{"compound": "CNH* dissociation into NH* and C* on the Ru/Si-terminated (110) surface of CsCl-type RuSi", "method": "r2SCAN+rVV10//rev-vdW-DF2", "remark": "not checked against measurements", "reaction energy (each species adsorbed separately) [eV]": -0.04}
{"compound": "bare Si(100), with buckled dimers (p(2×2))", "system": "C atom (in C4H10Al; bonded to 2 H, C and Al; one of 2 alike) of reacted AlEt3 (split into C4H10Al (on Si) and C2H5 (on Si)), coverage 0.85 per nm²", "method": "r2SCAN ΔSCF on r2SCAN+rVV10 geometries", "remark": "not checked against measurements; other products may be lower", "core-level C 1s binding-energy shift (relative to C bonded to 2 H, C and Al in gaseous AlEt3) [eV]": -1.24, "initial-state part of the C 1s shift (relative to C bonded to 2 H, C and Al in gaseous AlEt3) [eV]": 0.40, "final-state (screening) part of the C 1s shift (relative to C bonded to 2 H, C and Al in gaseous AlEt3) [eV]": -1.64}
{"compound": "LiCu2Ge", "space_group": "No. 225", "system": "DFT-r2SCAN optimised crystal structure", "method": "LAK", "ballistic conductance per area (across the (001) plane) [×10¹⁵ S/m²]": 0.800, "ballistic conductance per area (across the (110) plane) [×10¹⁵ S/m²]": 0.787, "ballistic conductance per area (across the (111) plane) [×10¹⁵ S/m²]": 0.806}
{"compound": "bare α-Al2O3(0001)", "system": "Al atom (in C4H10AlO; bonded to O and C, and to 3 O of the surface) of reacted AlMe2(OiPr) (split into C4H10AlO (on Al and O) and CH3 (on Al)), coverage 0.73 per nm²", "method": "HSE06 ΔSCF on r2SCAN+rVV10 geometries", "remark": "not checked against measurements; other products may be lower", "core-level Al 2p3/2 binding-energy shift (relative to Al bonded to O and 2 C in gaseous AlMe2(OiPr)) [eV]": 0.52}
{"compound": "Cl_O defect in a-In-Ga-Zn-O with a cation ratio of In:Ga:Zn = 3:1:1", "system": "O site, host d(O–Zn) = 1.96, 2.06, 2.14 Å and d(O–In) = 2.08 Å, EF = E_CBM, μ = ½E(Cl2) and ½E(O2)", "method": "DD-PBE0", "remark": "a learned potential made the glass; not checked against measurements; one site in one model; the ion has left its site, so it's more like an interstitial near a neutral vacancy", "formation energy (charge -1) [eV]": 2.41}
{"compound": "β-Ga2O3 (C2/m) with substitutional Nb_Ga at a concentration of 3.2×10²¹ cm⁻³ (8.33% of Ga sites)", "system": "dopants: neutral and periodic, site neighbors: 6 O, lattice: undoped r2SCAN, site symmetry: m, SOC: off", "method": "TASK on r2SCAN geometries", "remark": "not checked against measurements; dopant states pin the Fermi level, so the carrier count is an estimate", "band velocity relative to the undoped band's (corrected for the array's band folding, conduction band, at the level that one electron per dopant would reach)": 0.95, "spectral weight kept by the unfolded band (conduction band, at the level that one electron per dopant would reach) [%]": 90, "share of the band on Nb (conduction band, at the level that one electron per dopant would reach) [%]": 3.1, "share of the band on the replaced atom before doping (conduction band, at the level that one electron per dopant would reach) [%]": 4.1}
{"compound": "the aqueous cleavage of the Ge-O bond of Ge(GeH3)3-OH (a cluster model of germanium) by F⁻", "system": "3 further explicit waters, etchant at 1 mol/L, associative path", "method": "ωB97M-V/SMD//B3LYP-D4", "remark": "this method missed its lab check; the change with temperature is unreliable", "Gibbs energy barrier at 80 °C (largest rise from the reactants or any minimum reached first) [kJ/mol]": 86.2, "log10 of the Eyring rate per bond in s⁻¹ (80 °C, 1 mol/L of etchant)": 0.1}
{"compound": "N_O in low-density a-InGaZnO4 (4.75 g/cm³)", "system": "at an O site with original In–O bond lengths of 2.11, 2.14 and 2.26 Å", "method": "DD-PBE0", "remark": "a learned potential made the glass; not checked against measurements, and a related check on crystals missed; one site in one model", "reaction energy of filling the O vacancy (negative if favourable) (from ½N2, charge 0 when empty and -1 when filled, Fermi level at the conduction band minimum) [eV]": 0.40, "reaction energy of filling the O vacancy (negative if favourable) (from ½N2, charge +2 when empty and -1 when filled, Fermi level at the conduction band minimum) [eV]": -1.92}
{"compound": "monoclinic ZrO2", "system": "point defect Os_Zr, net magnetization 0 μB (q = -2), 1 μB (q = -3), metastable geometry for q = -2", "method": "DD-r2SCAN", "remark": "a lower electronic state was found; one charge is never the lowest (negative U); such values missed their lab check", "vertical photoionization energy (electron release from charge -3) [eV]": 3.02}
{"compound": "CuAl2", "space_group": "No. 140", "system": "free-standing wire, 1.35 nm across and running along [110],, modeled as a periodic Al56Cu28 cell of 84 atoms", "method": "RPBE on rescaled r2SCAN geometries", "remark": "not checked against measurements", "excess energy over the bulk crystal (0 K) [eV/atom]": 0.315, "excess energy per nominal surface area (0 K) [J/m²]": 1.14}
{"compound": "bare, unpassivated (110) RuAl", "system": "surface Ru atom (bonded to 6 Al and 4 Ru, and to N of the adsorbate; 0.2 Å above the adsorbate-free surface's top heavy atom) beside intact adsorbed HNEt2, adsorption density 1.00 nm⁻²", "method": "PBEsol ΔSCF on r2SCAN+rVV10 geometries", "remark": "its lab check passed, but had no case like this", "core-level Ru 3d5/2 binding-energy shift (relative to the substrate's own line) [eV]": 0.17}
{"compound": "pair of neutral Cl and Zn atoms in vacuum", "system": "pair energy minus the sum of the isolated-atom energies, lowest state found", "method": "scalar-relativistic CCSD(T)", "remark": "not checked against measurements", "interaction energy (0.2 Å apart) [eV]": 9616.1, "interaction energy (0.25 Å apart) [eV]": 5981.7, "interaction energy (0.3 Å apart) [eV]": 3858.1, "interaction energy (0.35 Å apart) [eV]": 2592.6, "interaction energy (0.4 Å apart) [eV]": 1819.0, "interaction energy (0.45 Å apart) [eV]": 1326.7}
{"compound": "In-Ga-Zn oxide (amorphous, 4:1:1 metal atomic ratio)", "system": "Zn atom (neighbours O at 1.93, 1.98, 2.01 and 2.08 Å; H at 1.70 Å; nearest metal In at 2.92 Å; 1.7 Å from the defect) at interstitial H (charge 0; as H on metal; nearest metals Zn at 1.7 Å, In at 2.5 Å, In at 2.7 Å, Zn at 2.9 Å and In at 3.1 Å)", "method": "r2SCAN", "remark": "a learned potential made the glass; the structure isn't a minimum in HSE06; the isotropic part lacks core polarization; this form is never the stable one in HSE06", "isotropic ⁶⁷Zn hyperfine coupling [MHz]": -56.8, "principal ⁶⁷Zn hyperfine value (smallest in size) [MHz]": -41.5, "principal ⁶⁷Zn hyperfine value (middle in size) [MHz]": -55.7, "principal ⁶⁷Zn hyperfine value (largest in size) [MHz]": -73.1}
{"compound": "amorphous Al2O3 on (-201) β-Ga2O3", "system": "Al atom (bonded to 6 O at 1.85 to 2.02 Å; at the interface) in a stack", "method": "HSE06", "remark": "one small model of the interface; the glass has partly ordered", "intrinsic-atomic-orbital (IAO) charge of Al (ground state) [e]": 1.27}
{"compound": "Mo_Si substitutional defect at the (112) symmetric [1-10]-tilt grain boundary in C11b MoSi2", "system": "antisite coverage of 1 atom per 0.82 nm²", "method": "PBEsol", "remark": "not checked against measurements", "Rice-Wang change in the work of separation per antisite atom (negative if embrittling) (antisite atom at its most stable site on either fracture surface) [eV]": 0.19}
{"compound": "4H-SiC", "space_group": "P63mc", "system": "Co on Si's site, 4H polytype, charge -1, spin 2, on the hexagonal site of Si, about Cs symmetry, nucleus: C with 3 Si at 1.84 to 1.86 Å and 1 Co at 1.98 Å, 1.98 Å from the atom with the most spin, mean of 3 alike", "method": "r2SCAN on HSE06 geometries", "remark": "the ground state is unsure; in a test radical the isotropic part was over 25% off the all-electron value", "isotropic ¹³C hyperfine coupling a [MHz]": 10.6, "axial ¹³C hyperfine coupling b (A∥ = a + 2b) [MHz]": 4.29}
{"compound": "gaseous SnMe3(OSiMe3)", "system": "name: trimethyl(trimethylsiloxo)tin", "method": "PBE0-D3(BJ)//ωB97X-D3(BJ)", "remark": "not checked against measurements", "vertical ionization energy [eV]": 8.89, "adiabatic ionization energy [eV]": 8.45}
{"compound": "bcc Mo(111) with one adsorbed C atom per cell", "system": "155 Å² surface cell", "method": "r2SCAN", "mean Mo-C bond length between added atoms and the substrate [Å]": 2.09}
{"compound": "wurtzite Al0.75Sc0.25N(0001) film sandwiched between two Cr(111) electrodes under short-circuit boundary conditions", "system": "single-domain ordered alloy film of 8 cation planes, less abundant cation in zigzag chains, atomically sharp contacts to bcc chromium strained to the film", "method": "PBEsol on r2SCAN+rVV10 geometries", "remark": "not checked against measurements; the electrode is strained by up to 7.1%; an electrode reconstructed; sensitive to spin", "out-of-plane electric field in the film (negative if it opposes the polarization) [MV/cm]": 0.3}
{"compound": "an adlayer of atomic Ti on Si-terminated C54-TiSi2(111)", "system": "1.36 nm² cell", "method": "rev-vdW-DF2", "work function (0.7 per nm²) [eV]": 4.39, "mean Bader charge per adsorbate (0.7 per nm²) [e]": 0.96, "work function (2.9 per nm²) [eV]": 3.82, "mean Bader charge per adsorbate (2.9 per nm²) [e]": 0.95, "work function (17.6 per nm²) [eV]": 3.51, "mean Bader charge per adsorbate (17.6 per nm²) [e]": 0.38}
{"compound": "sp²-bonded amorphous phase of BN", "system": "reaction B-N + NH3 → B-NH2 + H-N of one molecule with one B-N bond, single typical site: bond length 1.47 Å, B under attack with 3 N neighbors, departing N with 3 B neighbors and angles to the bond of 110° and 122°", "method": "PBE0-D3(BJ) on r2SCAN+rVV10 geometries", "remark": "not checked against measurements; the glass is a bond-switching model; other bonds change too", "energy of the molecule beside the bond before it reacts (relative to the free gas and the empty glass) [eV]": -0.87}
{"compound": "(0001) surface of β-Si3N4 with 6.0 OH and 6.0 NH groups per square nanometre", "system": "reaction O-[C3H9Si]* + Hf(NMe2)4 → O-Hf(NMe2)3* + [C3H9Si]NMe2 (Hf(NMe2)4 = tetrakis(dimethylamido)hafnium) at a full inhibitor layer of (dimethylamino)trimethylsilane (bound by SiMe3(NMe2) + H* → SiC3H9* + C2H7N; 2.0 per nm²), less one molecule per cell,, 1.50 nm² supercell, gas pressure 10 Pa", "method": "transition-state theory on optB88-vdW//r2SCAN+rVV10", "remark": "not checked against measurements; an unconfirmed saddle; the separated products may be too high; the slab has a lower form; with estimated vibrations", "log10 of the net rate per site in s⁻¹, ignoring competing reactions (150 °C)": -18.5, "log10 of the net rate per site in s⁻¹, ignoring competing reactions (250 °C)": -13.6, "log10 of the net rate per site in s⁻¹, ignoring competing reactions (350 °C)": -11.8}
{"compound": "fluorinated monoclinic HfO2(-111) surface (18.3 F/nm²)", "system": "surface Hf atom (bonded to 5 F and 3 O; 1.8 Å below the surface's top heavy atom; one of 3 alike)", "method": "PBEsol ΔSCF on r2SCAN+rVV10 geometries", "remark": "its lab check passed, but had no case like this; the surface is metastable, as it has a lower form; its calibration, in a metal, may not carry over; less sure for a transition metal in a compound", "core-level Hf 4f7/2 binding energy (from the vacuum level, calibrated to one measured line) [eV]": 24.06}
{"compound": "silanol-terminated α-quartz SiO2(0001) slab (geminal SiOH: 9.7 nm⁻²)", "system": "C atom (in C12H33N4Zr; bonded to 3 H and N; one of 4 alike) of reacted Zr(NEtMe)4 (turned into C12H33N4Zr (with H from the slab, on O)), adsorption density 0.70 nm⁻²", "method": "r2SCAN on r2SCAN+rVV10 geometries", "remark": "other products may be lower", "Bader charge of C (ground state) [e]": 0.32, "Bader charge of C (with the core hole, counting its charge) [e]": -0.74, "adsorbate's gain of Bader electrons with the core hole (which overstates the charge transfer)": 0.08, "range of the initial-state C 1s shifts over the like atoms (highest less lowest) [eV]": 0.88}